{"compound": "the gas-phase reaction Hf(N(CH3)2)3Cp + cyclo[NHSiH2NHSiH2] → Hf(NHSiH2NHSiH2N(CH3)2)(N(CH3)2)2Cp", "system": "second reactant: a molecular model of a silazane ring of two Si; surface modeled: silicon nitride", "method": "ωB97X-D3(BJ)", "partial charge on the product's hafnium atom (Hirshfeld scheme) [e]": 0.64, "Hirshfeld partial charge on Si at the reaction center of the product [e]": 0.39}